{"compound": "MoW", "system": "(010)-cut slab, ~9 Å thick ({110} of the parent cubic lattice), outermost Mo replaced by Nb", "method": "PBEsol", "remark": "doubtful: the result may have an error that comes from the set-up or the analysis", "substituent–host nearest-neighbor distance in the film [Å]": 2.727}